Formula; System; Method; Remark; Result
isolated slab with 12 metal-atom layers built from bulk P21/c HfO2 in the (011) orientation; pristine surface; r2SCAN+rVV10; not checked against measurements; "average bond length of 2-fold coordinated surface O 1.97 angstrom; average q_Bader of surface O bound to 2 cations -1.22 e; average bond length of 3-fold coordinated surface O 2.11 angstrom; average q_Bader of surface O bound to 3 cations -1.32 e"
freestanding anatase (I41/amd) TiO2 (101) slab with 4 cation layers; 2×1 slab, coverage of 1 H2O per 39 Å² on each face; r2SCAN+rVV10; not checked against measurements; "average bond length of 2-fold coordinated surface O 1.85 angstrom; average q_Bader of surface O bound to 2 cations -1.08 e; average bond length of 3-fold coordinated surface O 1.97 angstrom; average q_Bader of surface O bound to 3 cations -1.20 e; ⟨M–H2O⟩ bond length for surface H2O on 1 metal center 2.26 angstrom; net Bader charge averaged over surface H2O units each bonded to 1 metal ion 0.04 e"
free-standing ZrO2 slab (parent phase: antipolar orthorhombic Pbca, orientation: (211), cation layers: 5); hkl for a 10.1 × 5.3 × 5.1 Å cell, adsorbate-free, in-plane cell optimized, areas quoted as cleaved; r2SCAN+rVV10; not checked against measurements; "average bond length of 2-fold coordinated surface O 1.99 angstrom; average q_Bader of surface O bound to 2 cations -1.26 e; average bond length of 3-fold coordinated surface O 2.16 angstrom; average q_Bader of surface O bound to 3 cations -1.34 e; average bond length of 4-fold coordinated surface O 2.18 angstrom; average q_Bader of surface O bound to 4 cations -1.35 e"
free-standing Hf0.5Zr0.5O2 slab (parent phase: antipolar orthorhombic Pbca, orientation: (001), cation layers: 6); 2 H2O adsorbed on each side of the slab per 53 Å² cell, Hf and Zr on alternating planes, indexed to a 10.0 × 5.2 × 5.1 Å bulk cell; r2SCAN+rVV10; not checked against measurements; "average bond length of 2-fold coordinated surface O 1.98 angstrom; average q_Bader of surface O bound to 2 cations -1.28 e; average bond length of 3-fold coordinated surface O 2.09 angstrom; average q_Bader of surface O bound to 3 cations -1.31 e; average bond length of 4-fold coordinated surface O 2.20 angstrom; average q_Bader of surface O bound to 4 cations -1.35 e"